Calculated properties

Al5Co6Sc (space group No. 65), (010) surface plane, top layer Co2Al2, then Co2Al2
functional: DFT (r2SCAN)
work function: 4.72 eV

Li4SeO5 (space group No. 15), point defect Cu_Li, site 8f at 0.11 0.17 0.44
functional: r²SCAN with HSE06 band edges
remark: further charges may be stable
emission width at 300 K (hole capture at charge 0): 0.61 eV

Hg3Se2Cl2 (space group No. 199), point defect F_Se
functional: r²SCAN+rVV10 with HSE06 band edges
transition level above valence band (+1/-1): 2.00 eV
transition level below conduction band (+1/-1): 0.89 eV

MnK2S2 (space group No. 72), (130) surface plane, top layer K, then a half layer of S and KS
functional: r²SCAN+rVV10
outer atoms move out from slab middle (K): -0.07 Å

YMo0.75Mn0.25B4 (space group No. 55), random-alloy phase
functional: DFT (r2SCAN)
mean sizes of spin moments in atomic spheres (Mn): 1.70 μB
mean sizes of spin moments in atomic spheres (Mo): 0.12 μB

ZnO (space group No. 186), point defect O_i
functional: r²SCAN with HSE06 band edges
transition level above valence band (+1/0): 0.87 eV
transition level below conduction band (+1/0): 1.56 eV

cubic spinel In2ZnO4, point defect In_i, in the growth that favours it most
functional: r²SCAN with HSE06 band edges
remark: further charges may be stable
formation energy with Fermi level in mid gap: -2.11 eV

Pu2TeCl2 (space group R-3m)
functional: r²SCAN+rVV10
net moment: 0.00 μB/atom

beta-AgVO3 (space group Cm), Sr on Ag's site, site 2a at 0.3 0 0.91, in equilibrium with the phases into which the crystal would decompose
functional: r²SCAN with HSE06 band edges
remark: further charges may be stable
formation energy with Fermi level in mid gap: 0.80 eV

BiGaPt2Zr2 (space group No. 122), (101) surface plane, top layer a half layer of Pt, then ZrBi
functional: DFT (r2SCAN)
surface energy: 1.61 J/m2

ZrSrO3 (space group No. 63), (010) surface plane, top layer O, then Zr2O2, from the bulk band edges
functional: hybrid DFT (HSE06)
ionization energy: 6.50 eV

IrNi (space group No. 141), (001) surface plane, top layer IrNi, then IrNi
functional: DFT (r2SCAN)
tensile surface stress averaged over directions: 3.0 N/m

wurtzite GaN (space group P63mc), As on N's site next to C on Ga's site
functional: hybrid DFT (HSE06)
remark: As_N–C_Ga can rearrange into a lower defect
net spin moment (charge +3): 0 μB

HgZnS2 (space group Cm), Hg vacancy, site 2a at 0 0 0
functional: hybrid DFT (HSE06)
remark: further charges may be stable
transition level above valence band (+4/+2): 0.12 eV
transition level below conduction band (+4/+2): 1.40 eV
transition level above valence band (+2/0): 0.58 eV
transition level below conduction band (+2/0): 0.95 eV
transition level above valence band (0/-2): 0.71 eV
transition level below conduction band (0/-2): 0.81 eV

Ti2Ge3Si (space group No. 20), dilute Pd impurity
functional: DFT (r2SCAN)
remark: it replaces Si; with a chemical potential of -0.27 eV for the replaced atom
heat of solution from its element: 0.34 eV

Tl3SbS3 (space group No. 160), point defect Cl_S
functional: r²SCAN+rVV10 with HSE06 band edges
transition level above valence band (+1/0): 1.55 eV
transition level below conduction band (+1/0): 0.38 eV
transition level above valence band (0/-1): 1.60 eV
transition level below conduction band (0/-1): 0.33 eV

Al3GaO6 (space group No. 148), (Al_Ga + Ga_Al) defect complex, charge: 0
functional: DFT (r2SCAN)
energy to exchange two nearby atoms: -0.04 eV

Li4SrP2 (space group R-3m), interstitial H, in the growth that favours it most
functional: r²SCAN with HSE06 band edges
formation energy with Fermi level at valence band top (charge +1): 0.43 eV
formation energy with Fermi level at valence band top (charge 0): 1.79 eV
formation energy with Fermi level at valence band top (charge -1): 2.17 eV

ZnCN2 (space group No. 122), (310) surface plane, top layer Zn, then N
functional: DFT (r2SCAN)
surface energy: 0.61 J/m2

PbSb2Te4 (space group R-3m), (10-14) surface, ending in Te over Sb, from the bulk band edges
functional: r²SCAN+rVV10
ionization energy: 4.69 eV

CaCuO2 (space group P4/mmm), (001) surface, ending in half a plane of Ca over CuO2
functional: DFT (r2SCAN)
remark: The ionisation energy lies outside the usual range, so it may be wrong
outer atoms move out from slab middle (Ca): -0.39 Å

Sc3As2Te (space group No. 194), (10-11) surface plane, top layer Te (out of AsTe), then Sc (out of 3 Sc), Sc, As (out of AsTe), Sc, As, AsTe and 3 Sc and, on the other side, top layer Sc, then As, Te (out of AsTe), 2 Sc (out of 3 Sc), Sc, As (out of AsTe) and As
functional: DFT (r2SCAN)
mean surface energy: 1.01 J/m²
mean tensile surface stress averaged over directions: 1.1 N/m

monoclinic HfO2 (space group P21/c), Ca on Hf's site next to Ta on Hf's site
functional: hybrid DFT (HSE06)
transition level above valence band (-1/-2): 5.02 eV
transition level below conduction band (-1/-2): 0.67 eV
transition level above valence band (-2/-3): 5.64 eV
transition level below conduction band (-2/-3): 0.05 eV

Y2CaSe2S2 (space group No. 10), (111) surface plane, top layer S, then CaY2Se2, from the bulk band edges
functional: r²SCAN+rVV10
electron affinity: 3.64 eV

PdSeS (space group No. 19)
functional: r²SCAN+rVV10
exfoliation energy: 26.4 meV/Å²
exfoliation energy: 142 meV/atom
layer ionisation energy: 5.69 eV
layer electron affinity: 4.13 eV

VCrAsO6 (space group No. 102), (100) surface plane, top layer 3 O, then CrVAs
functional: r²SCAN+U
filled surface states above valence top: 0.49 eV
tensile surface stress averaged over directions: 0.9 N/m

2H-MoS2 (space group P63/mmc), Cl on S's site next to Se on S's site
functional: hybrid DFT (HSE06)
remark: shallow levels aren't counted
highest stable charge: 1 e

BaCaMgAsP (space group Cmc21), La on Ca's site
functional: hybrid DFT (HSE06)
remark: further charges may be stable
transition level above valence band (+1/0): 1.29 eV
transition level below conduction band (+1/0): 0.02 eV

LaAgSe2O8 (space group No. 2), (001) surface plane, top layer O, then O and O
functional: DFT (r2SCAN)
surface energy: 0.36 J/m2

Mo10Ag6O33 (space group No. 2), point defect Cl_O, site 2i at 0.04 0.62 0.63
functional: r²SCAN with HSE06 band edges
unpaired electrons (charge +1): 0.00
unpaired electrons (charge 0): 1
unpaired electrons (charge -1): 0.00

Sn5Zn2Hg3Cu10S20 (space group No. 5), (001) surface plane, top layer S, then Cu, S, Sn, S, Cu, S, Hg, S, Cu and S, from the bulk band edges
functional: hybrid DFT (HSE06)
ionization energy: 6.63 eV

Na2YMoO8P (space group No. 73), (001) surface plane, top layer 2 O, then Mo
functional: DFT (r2SCAN)
computed gap at face: 4.64 eV